Computed values

[r2SCAN+rVV10//PBE0-D3(BJ)] gas-phase reaction Cu(P(CH3)3)Cp → Cu(P(CH3)3) + Cp (remark: not checked against measurements): 298 K enthalpy of reaction = 362.6 kJ mol⁻¹
[PBE0-D3(BJ)//ωB97X-D3(BJ)] TiF4 + BH3 → TiHF3 + BH2F (gas-phase ligand exchange) (remark: not checked against measurements): H(products) − H(reactants) at 298 K = 47.2 kJ mol⁻¹
[CCSD(T)//PBE0-D3(BJ)] gas-phase reaction Bi(NEtMe)3 → BiH(NEtMe)2 + MeN=CHMe (remark: not checked against measurements): molar enthalpy of reaction, Δ_rH_m, at 298 K = 82.1 kJ mol⁻¹
[ωB97M-V//ωB97X-D3(BJ)] gas-phase protolysis Rh(C2H4)2Cp + CH3OH → Rh(C2H4)2(CH3O) + CpH (remark: this method missed its lab check on transition metals' reaction enthalpies): H(products) − H(reactants) at 298 K = 167.9 kJ mol⁻¹, reaction Gibbs free energy (T = 100 °C, p = 1 bar) = 162.9 kJ mol⁻¹, reaction Gibbs free energy (T = 200 °C, p = 1 bar) = 161.6 kJ mol⁻¹, reaction Gibbs free energy (T = 300 °C, p = 1 bar) = 160.4 kJ mol⁻¹, reaction Gibbs free energy (T = 400 °C, p = 1 bar) = 159.2 kJ mol⁻¹
[ωB97M-V//PBE0-D3(BJ)] gas-phase reaction RuI3 + H2 → RuHI2 + HI (remark: not checked against measurements): molar enthalpy of reaction, Δ_rH_m, at 298 K = 49.3 kJ mol⁻¹, ΔrG (298 K, 1 bar) = 41 kJ mol⁻¹, ΔrG (500 K, 1 bar) = 35 kJ mol⁻¹, ΔrG (700 K, 1 bar) = 30 kJ mol⁻¹
[CCSD(T)//PBE0-D3(BJ)] gas-phase reaction SiH3Cl → SiHCl + H2: molar enthalpy of reaction, Δ_rH_m, at 298 K = 196.2 kJ mol⁻¹
[r2SCAN-D4//ωB97X-D3(BJ)] gas-phase protolysis Ru(C2H5)Cp(CO)2 + CH3OH → Ru(CH3O)Cp(CO)2 + C2H6 (remark: the same calculation in ωB97M-V missed its lab check on transition metals' reaction enthalpies): H(products) − H(reactants) at 298 K = -1.4 kJ mol⁻¹
[PW6B95-D3(BJ)//ωB97X-D3(BJ)] VOCl3 + HCl → V(OH)Cl4 (addition, gas phase) (remark: not checked against measurements): H(products) − H(reactants) at 298 K = 80.5 kJ mol⁻¹
[CCSD(T)//PBE0-D3(BJ)] gas-phase reaction SiBr(CH3)3 → C2H6 + SiBrCH3 (remark: not checked against measurements): 298 K enthalpy of reaction = 243.1 kJ mol⁻¹
[ωB97M-V//ωB97X-D3(BJ)] vapor-phase reaction between the acetylacetonato complex Ir(acac) and NH3 yielding IrH(acac)(NH2), acac: acetylacetonate (remark: this method missed its lab check on transition metals' reaction enthalpies): H(products) − H(reactants) at 298 K = -204.9 kJ mol⁻¹, reaction Gibbs free energy (T = 100 °C, p = 1 bar) = -149.5 kJ mol⁻¹, reaction Gibbs free energy (T = 200 °C, p = 1 bar) = -134.9 kJ mol⁻¹, reaction Gibbs free energy (T = 300 °C, p = 1 bar) = -120.5 kJ mol⁻¹, reaction Gibbs free energy (T = 400 °C, p = 1 bar) = -106.5 kJ mol⁻¹
[r2SCAN+rVV10//PBE0-D3(BJ)] gas-phase reaction MoOI3 → MoI3 + O (remark: not checked against measurements): 298 K enthalpy of reaction = 627.2 kJ mol⁻¹